Calculated properties

crystal & case & functional & remark & result \\
\hline
(001)-oriented monoclinic HfO$_2$ with an aminated surface of 3.8 NH$_2$ bridges and 3.8 OH bridges per nm² & reaction Hf(NMe2)4 → HfC8H24N4(H)* (in which the surface's O-H bond parts, with what it took from the surface in brackets; Hf(NMe2)4 = tetrakis(dimethylamido)hafnium), slab cell with a surface area of 1.06 nm² & HSE06-D3(BJ)//r2SCAN+rVV10 & r2SCAN+rVV10 missed its lab check on barriers; crowded by its periodic images; the slab has a lower form & activation barrier (from the adsorbed state) 0.37 eV; transition-state energy (relative to the separated reactants) -1.30 eV \\
wurtzite CoO(0001) with 5.7 bridging OH per nm² (a model of cobalt's native oxide) & reaction O-H* + Mo(C6H6)2 → O-Mo(C6H6)(C6H6·H)*, 1.40 nm² cell & rev-vdW-DF2//r2SCAN+rVV10 & r2SCAN+rVV10 missed its lab check on barriers; a lower path may exist; this method nearly closes the oxide's gap & activation barrier (from the adsorbed state) 1.58 eV \\
Ru(0001) slab carrying a complete H adlayer in the fcc hollows & reaction Hf(NMe2)4 → HfC8H24N4(H)* (in which its N bonds to the surface's H, with what it took from the surface in brackets; Hf(NMe2)4 = tetrakis(dimethylamido)hafnium), slab cell with a surface area of 1.01 nm² & RPBE//r2SCAN+rVV10 & r2SCAN+rVV10 missed its lab check on barriers & activation barrier (from the adsorbed state) 0.09 eV; transition-state energy (relative to the separated reactants) 1.39 eV \\
TiN(111) with 1 ML of O in the next N positions and H on 1/3 of the O, holding the O-WCl$_4$* left by O-H* + WCl$_5$ → O-WCl$_4$* + HCl & reaction WCl4* + H2 → WHCl3* + HCl, slab cell with a surface area of 0.93 nm² & optB88-vdW//r2SCAN+rVV10 & not checked against measurements; a lower path may exist; the precursor's own reaction is doubtful & activation barrier (from the adsorbed state) 1.03 eV; transition-state energy (relative to the separated reactants) 1.09 eV \\
Si(100)-(2×1), with one H on each dimer atom, carrying the product of Si-H* + MoO2Cl2 → Si-MoO2Cl* + HCl (with one of its O inserted into a bond of the surface) & reaction MoOCl(μ-O)* + H2 → MoHCl(OH)(μ-O)*, slab cell with a surface area of 1.18 nm² & HSE06-D3(BJ)//r2SCAN+rVV10 & not checked against measurements; a barrierless path may exist; a spin crossing wasn't calculated; its electronic state is in doubt; the path was followed in a higher electronic state; the precursor's own reaction is doubtful & activation barrier (from the adsorbed state) 1.09 eV; largest barrier from a minimum on the path itself 1.60 eV \\
bare copper(111) & reaction Rh(acac)3 → C15H20O6Rh* + H* (by C-H scission; Rh(acac)3 = tris(acetylacetonato)rhodium), slab cell with a surface area of 1.48 nm² & r2SCAN+rVV10 & this method missed its lab check on barriers; a lower, reacted state exists & activation barrier (from the adsorbed state) 0.63 eV \\
methylated amorphous SiO2 (a model of SiOCH), with 2.8 Si-CH3 and 1.4 OH per nm², carrying the product of O-H* + MoCp2H2 → O-MoH2(C5H5)* + CpH & reaction MoH2(C5H5)* + H2 → MoH3* + CpH, slab cell with a surface area of 1.45 nm² & r2SCAN+rVV10 & not checked against measurements; a higher saddle may lie on the way; an unconfirmed saddle; one patch of a glass that a learned potential made; the slab may have a lower form & activation barrier (from the adsorbed state) 0.83 eV; transition-state energy (relative to the separated reactants) 0.53 eV \\
OH-terminated a-MoO$_3$ (4.1 OH/nm²) as a model for molybdenum native oxide & reaction [C2H3O2]* + MoCl5 → Cl* + [C2H3O2]MoCl4* at a full inhibitor layer of acetic acid (bound by AcOH + OH* → C2H3O2* + H2O; 4.1 per nm²), less one molecule per cell,, slab cell with a surface area of 1.46 nm² & HSE06-D3(BJ)//r2SCAN+rVV10 & not checked against measurements; an unconfirmed saddle; one patch of a glass that a learned potential made; the reference layer relaxed to a lower form & activation barrier (from the adsorbed state) 1.07 eV \\
amorphous Si$_2$N$_2$O (1.7 NH$_2$/nm², 3.4 OH/nm², 3.4 NH/nm²) & reaction N-H* + RuCp2 → N-Ru(C5H5)* + CpH (RuCp2 = bis(cyclopentadienyl)ruthenium), slab cell with a surface area of 1.18 nm² & HSE06-D3(BJ)//r2SCAN+rVV10 & r2SCAN+rVV10 missed its lab check on barriers; its edge-sharing tetrahedra may be unusually reactive; one patch of a glass that a learned potential made; the slab has a lower form & activation barrier (from the adsorbed state) 2.59 eV; transition-state energy (relative to the separated reactants) 1.73 eV \\
bare Ir(111) & reaction Ru(EtCp)2 → C14H17Ru* + H* (by C-H scission; Ru(EtCp)2 = bis(ethylcyclopentadienyl)ruthenium), 1.02 nm² cell & RPBE//r2SCAN+rVV10 & r2SCAN+rVV10 missed its lab check on barriers; a higher saddle may lie on the way; crowded by its periodic images; the adsorbed molecule has a nearly broken bond & activation barrier (from the adsorbed state) 1.14 eV \\
germanium (100) surface, 2×1 dimer reconstruction, with one hydrogen atom on each dimer atom & reaction Ge-H* + SiHCl3 → Ge-SiHCl2* + HCl, slab cell with a surface area of 1.28 nm² & optB88-vdW//r2SCAN+rVV10 & r2SCAN+rVV10 missed its lab check on barriers & activation barrier (from the adsorbed state) 1.56 eV; transition-state energy (relative to the separated reactants) 1.17 eV \\
OH-terminated disordered RuO$_2$ layer on Ru(0001) at 3.8 OH/nm², modelling native ruthenium oxide & reaction Mo(NtBu)2(NMe2)2 → C12H29MoN4* + H* (by C-H scission; Mo(NtBu)2(NMe2)2 = bis(tert-butylimido)bis(dimethylamido)molybdenum), slab cell with a surface area of 1.57 nm² & RPBE//r2SCAN+rVV10 & r2SCAN+rVV10 missed its lab check on barriers; includes a change of the surface's moments; its electronic state is in doubt; one patch of a glass that a learned potential made & activation barrier (from the adsorbed state) 1.48 eV \\
bare rhodium(111) & reaction MoF6 → MoF5* + F*, slab cell with a surface area of 0.99 nm² & optB88-vdW//r2SCAN+rVV10 & r2SCAN+rVV10 missed its lab check on barriers; its electronic state is in doubt; r2SCAN+rVV10's magnetism here may be an artefact & activation barrier (from the adsorbed state) 0.48 eV; transition-state energy (relative to the separated reactants) -0.60 eV \\
non-crystalline InGaZnO$_4$ with 6.9 surface OH groups per square nanometer & reaction MoF6 → MoF5* + F* (with one of the surface's O pulled off it and onto the Mo), slab cell with a surface area of 1.16 nm² & rev-vdW-DF2//r2SCAN+rVV10 & r2SCAN+rVV10 missed its lab check on barriers; a lower, reacted state exists; an approximate top, which may be no true saddle; includes a rearrangement of the surface; one patch of a glass that a learned potential made; other bonds change too; the saddle covers only part of the step; the saddle may be that of another motion; the slab has a lower form & activation barrier (from the adsorbed state) 0.08 eV \\
bare cobalt(0001) & reaction MoCl5 → MoCl4* + Cl* at a full inhibitor layer of butanethiol (bound by BuSH → C4H9S* + ½ H2; 6.1 per nm²), slab cell with a surface area of 1.47 nm² & r2SCAN+rVV10 & not checked against measurements; a surface atom is drawn up, over an unknown barrier; from a constrained structure, not a true saddle; the adsorbed precursor is ionized, so this holds only at about one per cell & activation barrier (from the adsorbed state) 2.53 eV \\
bare Pt(111) & reaction [C5H4N]* + MoO2Cl2 → Cl* + [C5H4N]MoO2Cl* at a full inhibitor layer of pyridine (bound by pyridine → C5H4N* + ½ H2; 4.2 per nm²), 1.67 nm² cell & r2SCAN+rVV10 & not checked against measurements; an unconfirmed saddle; the adsorbed precursor is ionized, so this holds only at about one per cell & activation barrier (from the adsorbed state) 1.68 eV \\
bare W(110) & reaction Y(MeCp)3 → C18H20Y* + H* (by C-H scission; Y(MeCp)3 = tris(methylcyclopentadienyl)yttrium), 1.13 nm² cell & RPBE//r2SCAN+rVV10 & r2SCAN+rVV10 missed its lab check on barriers; crowded by its periodic images; the adsorbed molecule has a nearly broken bond & activation barrier (from the adsorbed state) 0.17 eV \\
amorphous TiO2 with 4.1 OH per nm², carrying the product of O-H* + MoO2(acac)2 → O-MoO2(acac)* + Hacac & reaction MoO2(acac)* + H2 → (MoO2(acac)·H2)* (with its H-H bond parted), 1.46 nm² cell & optB88-vdW//r2SCAN+rVV10 & not checked against measurements; one patch of a glass that a learned potential made; the precursor's own reaction is doubtful & activation barrier (from the adsorbed state) 2.10 eV; transition-state energy (relative to the separated reactants) 1.97 eV \\
non-crystalline Al$_2$O$_3$ with 7.2 surface OH groups per square nanometer & reaction ZnEt2 → ZnEt* + Et* (ZnEt2 = diethylzinc), slab cell with a surface area of 1.11 nm² & r2SCAN+rVV10 & this method missed its lab check on barriers; an approximate top, which may be no true saddle; one patch of a glass that a learned potential made; other bonds change too; the slab has a lower form & activation barrier (from the adsorbed state) 1.02 eV; transition-state energy (relative to the separated reactants) -0.09 eV \\
Mo(110)-(2×1)-O (0.5 ML, threefold hollow sites) & reaction MoF6 → MoF5* + F*, slab cell with a surface area of 1.12 nm² & r2SCAN+rVV10 & this method missed its lab check on barriers; from a constrained structure, not a true saddle; includes a rearrangement of the surface; its electronic state is in doubt & activation barrier (from the adsorbed state) 0.68 eV \\
amorphous Si$_3$N$_4$ surface with 4.3 NH$_2$ nm⁻² and 4.3 NH nm⁻² & reaction N-H* + Cu(dmap)2 → N-Cu(dmap)* + Hdmap (Cu(dmap)2 = bis(1-dimethylamino-2-propoxo)copper), slab cell with a surface area of 2.33 nm² & r2SCAN+rVV10 & this method missed its lab check on barriers; its edge-sharing tetrahedra may be unusually reactive; one patch of a glass that a learned potential made; the slab has a lower form & activation barrier (from the adsorbed state) 0.75 eV; transition-state energy (relative to the separated reactants) -0.57 eV \\
amorphous WO$_3$ with 4.1 OH/nm² (model of the native oxide on W) & reaction C6H11O* + H2O → C6H12O + OH* at a full inhibitor layer of 3-hexyne (bound by hexyne + H* → C6H11*; 2.7 per nm²), slab cell with a surface area of 1.46 nm² & rev-vdW-DF2//r2SCAN+rVV10 & r2SCAN+rVV10 missed its lab check on layers' densities and losses; one patch of a glass that a learned potential made & activation barrier (from the adsorbed state) 1.52 eV; transition-state energy (relative to the separated reactants) 1.12 eV; reaction energy (from the separated reactants to the adsorbed products) 0.08 eV; reaction energy (from the separated reactants to the separated products) 0.40 eV; desorption energy of the gaseous product 0.32 eV \\
Cu$_2$O(100) terminated by 5.6 bridging OH per nm² (native Cu oxide model) with the chemisorbed product of MoOCl$_4$ at O-H*, namely O-MoOCl$_3$*, after HCl is eliminated & reaction MoOCl3* + H2 → MoHCl3(OH)*, slab cell with a surface area of 1.43 nm² & rev-vdW-DF2//r2SCAN+rVV10 & not checked against measurements; the precursor's own reaction is doubtful & activation barrier (from the adsorbed state) 1.58 eV; transition-state energy (relative to the separated reactants) 1.48 eV; reaction energy (from the separated reactants to the adsorbed products) 0.73 eV \\
distorted cubic TaN(100), bare & reaction MoOCl4 → MoOCl3* + Cl*, slab cell with a surface area of 1.54 nm² & RPBE//r2SCAN+rVV10 & r2SCAN+rVV10 missed its lab check on barriers; a bond of the adsorbed molecule is much longer than in the gas; a structure isn't fully relaxed; its electronic state is in doubt; other bonds change too; the ideal slab's distortion is peculiar to this cell & activation barrier (from the adsorbed state) 0.46 eV \\
clean WC(0001) (W-terminated) & reaction Ru(tmm)(CO)3 → Ru(tmm)(CO)2* + CO* (Ru(tmm)(CO)3 = tricarbonyl(trimethylenemethane)ruthenium), slab cell with a surface area of 0.88 nm² & r2SCAN+rVV10 & this method missed its lab check on barriers; a lower path may exist; the adsorbed molecule has a nearly broken bond & activation barrier (from the adsorbed state) 0.40 eV \\
bare C54-TiSi2(001) & reaction C5H7O2* + H2 → Hacac + H* at a full inhibitor layer of acetylacetone (enol) (bound by Hacac → C5H7O2* + H*; 2.6 per nm²), 1.57 nm² cell & rev-vdW-DF2//r2SCAN+rVV10 & r2SCAN+rVV10 missed its lab check on layers' densities and losses; from a constrained structure, not a true saddle; the slab has a lower form & activation barrier (from the adsorbed state) 1.01 eV; transition-state energy (relative to the separated reactants) 0.94 eV \\